Compound, Symmetry, Functional, Remark, Result
C24H42As2Br2Pd, "P-1, No. 2", r2SCAN+rVV10, -, single-crystal elastic constant C11 21.2 GPa; single-crystal elastic constant C12 9.5 GPa; single-crystal elastic constant C13 11.3 GPa; single-crystal elastic constant C22 18.2 GPa; single-crystal elastic constant C23 7.8 GPa; single-crystal elastic constant C33 16.0 GPa
α-NaOH, "Cmcm, No. 63", r2SCAN+rVV10, elastically unstable, single-crystal elastic constant C44 19.0 GPa; single-crystal elastic constant C55 35.1 GPa; single-crystal elastic constant C66 -11.4 GPa